Calculated properties

crystal & space group & case & functional & remark & result \\
\hline
KH2PO3Te & Cm, monoclinic & As_P center, 1-in-4 replacement & SevenNet-l3i5 (machine-learned potential) & doubtful: it relaxed to a cell whose proportions differ from the given one's by over 8% & substitutional energy 2.07 eV \\
InGaAs2 & R3m, rhombohedral & - & PET-OMAD-S (machine-learned potential) & - & E_form -0.23 eV/atom \\
Zn2SSe & P3m1, trigonal & - & PET-OMat-S (machine-learned potential) & - & atomic volume 21.9 Å³/atom \\
PbTi3O8 & Cmmm, orthorhombic & neutral V_O center (next to 1 O, 1 Pb and 2 Ti), 24-atom supercell, elemental reference states & WC & - & formation enthalpy 0.97 eV \\
Si3As4 & P31c, trigonal & Al_Si center (site 2 of 2), 1-in-12 replacement & PBEsol & - & length of lattice vector a 10.13 Å; cell parameter along the c axis 7.159 Å; average distance from the impurity site to the 4 nearest atoms 2.470 Å; atomic volume change ΔΩ/Ω0 0.344 % \\
Pd6ZnHg & P-6m2, hexagonal & - & LDA & doubtful & DOS near EF (about ±0.4 eV) 0.813 states/eV per atom \\
TaWTe2S2 & - & 2D slab & MACE-MPA-0 (machine-learned potential) & - & enthalpy of mixing from the two-dimensional end members TaWS4 and TaWTe4 of the same structure type 15.32 meV atom⁻¹ \\
Ga4AlSb3As2 & Imm2 & - & MACE-MPA-0 (machine-learned potential) & - & E_form -0.23 eV/atom \\
GeSi2N4 & Cc, monoclinic & neutral Ge_Si center (site 2 of 2), 28-atom supercell, elemental reference states & PBEsol & - & formation enthalpy 2.30 eV \\
In2GaAl3N6 & P3m1, trigonal & neutral Ga_In center (site 1 of 2), 36-atom supercell, elemental reference states & PBEsol+D3(BJ) & doubtful: it includes the strain energy of another functional's geometry & formation enthalpy -1.19 eV \\
Hf2Zr2SeS3Te4 & - & sheet & r2SCAN & - & enthalpy of mixing from the two-dimensional end members HfZrSe2Te2 and HfZrS2Te2 of the same structure type -0.087 meV atom⁻¹ \\
WMo3S4Se4 & P3m1 & - & PBEsol & - & calculated widest gap in the density of states around EF 0.519 eV; calculated energy separation between the highest filled and lowest empty states 0.519 eV \\